DFT results

## B(OEt)3 adsorbed on bare Cu(111), coverage 0.67 per nm², intact
r2SCAN+rVV10 results
shortest bond from adsorbate H to surface Cu: 2.31 Å
largest change in C-H bond length on adsorption: 0.013 Å